Calculated properties

Hf₂CSb (space group No. 194) | HISS (remark: without LO-TO splitting) | top zone-centre optical mode 586 cm^-1
CrFe₂Pd₂ (space group No. 139) | PBEsol+SOC (remark: doubtful: the result may owe much to the strain of another method's geometry) | density of states within about 0.2 eV of the Fermi energy 1.015 states/eV per atom | maximum site-projected spin moment 2.556 μB